{"formula": "monoclinic Fe2IrRh6", "sg": "C2/m, monoclinic", "xc": "MACE-MPA-0 (machine-learned potential)", "atomic volume [Å³/atom]": 13.8}
{"formula": "tetragonal Hf2RhAu3", "sg": "P4mm, tetragonal", "xc": "PET-OMat-S (machine-learned potential)", "atomic volume [Å³/atom]": 18.0}
{"formula": "triclinic BiSbSe4", "sg": "P-1, triclinic", "xc": "r²SCAN+D3(BJ)", "atomic volume [Å³/atom]": 28.8}
{"formula": "Ca2Pd3Pt3Al4", "sg": "Cmmm", "xc": "DFT (LDA)", "atomic volume [Å³/atom]": 17.0}